We ran harmonic transition-state theory on rev-vdW-DF2 on *CNH2 → *CNH + *H over Ru(10-11) (remark: this method missed its lab check on barriers) and found that its log10 of the forward rate constant in s⁻¹ at 200 °C is 3.0, its log10 of the forward rate constant in s⁻¹ at 300 °C is 4.9, its log10 of the forward rate constant in s⁻¹ at 400 °C is 6.2 and its log10 of the reverse reaction rate per site in s⁻¹ at unit coverages and 300 °C is 1.9.
When Mo(CH2CHCH2)(CO)(ads) → Mo(CO)(ads) + CH2CHCH2(ads) on Mo(110) is calculated with harmonic transition-state theory on RPBE//rev-vdW-DF2, the log10 of the forward rate constant in s⁻¹ at 200 °C is 5.1, the log10 of the forward rate constant in s⁻¹ at 300 °C is 6.4, the log10 of the forward rate constant in s⁻¹ at 400 °C is 7.4 and the log10 of the reverse reaction rate per site in s⁻¹ at unit coverages and 300 °C is 9.3.
We ran harmonic transition-state theory on optB88-vdW//rev-vdW-DF2 on the reaction Al(CH3)2* + RhCl3* → Al(CH3)2Cl* + RhCl2* on Rh(111) (remark: the same calculation in rev-vdW-DF2 missed its lab check on barriers; close to its periodic image, so may depend on the cell's size; only an estimate, as no saddle converged) and found that its log10 of the forward rate constant in site⁻¹ s⁻¹ at 200 °C and unit coverages is 11.5, its log10 of the forward rate constant in site⁻¹ s⁻¹ at 300 °C and unit coverages is 11.5, its log10 of the forward rate constant in site⁻¹ s⁻¹ at 400 °C and unit coverages is 11.5 and its log10 of the reverse reaction rate per site in s⁻¹ at unit coverages and 300 °C is 12.5.
When CCHCHCHCC* dissociation into CCHCHCHC* and C* on Ir(111) is calculated with harmonic transition-state theory on RPBE//rev-vdW-DF2, the log10 of the forward rate constant in s⁻¹ at 200 °C is 2.5, the log10 of the forward rate constant in s⁻¹ at 300 °C is 4.4, the log10 of the forward rate constant in s⁻¹ at 400 °C is 5.7 and the log10 of the reverse reaction rate per site in s⁻¹ at unit coverages and 300 °C is 1.8.
When the surface reaction TiI4(ads) + SiCl3(ads) → TiI3(ads) + SiCl3I(ads) on Si-terminated C54 TiSi2(111) is calculated with harmonic transition-state theory on rev-vdW-DF2 (remark: this method missed its lab check on barriers; close to its periodic image, so may depend on the cell's size; only an estimate, as no saddle converged; further bonds break past the saddle), the log10 of the forward rate constant in site⁻¹ s⁻¹ at 200 °C and unit coverages is 6.0, the log10 of the forward rate constant in site⁻¹ s⁻¹ at 300 °C and unit coverages is 7.1, the log10 of the forward rate constant in site⁻¹ s⁻¹ at 400 °C and unit coverages is 7.8 and the log10 of the reverse reaction rate per site in s⁻¹ at unit coverages and 300 °C is 10.8.
We ran harmonic transition-state theory on r2SCAN+rVV10//rev-vdW-DF2 on the reaction Al(C2H5)3* → Al(C2H5)2* + C2H5* on Al/Ir-terminated IrAl(110) (remark: the same calculation in rev-vdW-DF2 missed its lab check on barriers; a bond is so stretched that an adsorbate may be little more than its pieces; it probably has a faster way to split; no saddle, as the path falls straight to the products) and found that its log10 of the forward rate constant in s⁻¹ at 200 °C is 12.3, its log10 of the forward rate constant in s⁻¹ at 300 °C is 12.3 and its log10 of the forward rate constant in s⁻¹ at 400 °C is 12.3.
When the reaction NH2NH* → NH2* + NH* on N-terminated ε-TaN(10-11) is calculated with harmonic transition-state theory on r2SCAN+rVV10//rev-vdW-DF2 (remark: the same calculation in rev-vdW-DF2 missed its lab check on barriers), the log10 of the forward rate constant in s⁻¹ at 200 °C is 10.2, the log10 of the forward rate constant in s⁻¹ at 300 °C is 10.8, the log10 of the forward rate constant in s⁻¹ at 400 °C is 11.2 and the log10 of the reverse reaction rate per site in s⁻¹ at unit coverages and 300 °C is -17.8.
We ran harmonic transition-state theory on RPBE//rev-vdW-DF2 on Mo(NH3)F4* → Mo(NH2)F4* + H* on the Mo/N-terminated β-Mo2N(001) surface and found that its log10 of the forward rate constant in s⁻¹ at 200 °C is 1.0, its log10 of the forward rate constant in s⁻¹ at 300 °C is 2.9, its log10 of the forward rate constant in s⁻¹ at 400 °C is 4.3 and its log10 of the reverse reaction rate per site in s⁻¹ at unit coverages and 300 °C is 0.1.
When the dissociation of adsorbed CH2NH into adsorbed CHNH and H on the Al/Co-terminated CoAl(110) surface is calculated with harmonic transition-state theory on RPBE//rev-vdW-DF2, the log10 of the forward rate constant in s⁻¹ at 200 °C is 12.9, the log10 of the forward rate constant in s⁻¹ at 300 °C is 13.0, the log10 of the forward rate constant in s⁻¹ at 400 °C is 13.0, the log10 of the reverse reaction rate per site in s⁻¹ at unit coverages and 300 °C is 7.5 and the common logarithm of the reaction probability per molecule striking the surface from the gas at 300 °C is 0.0.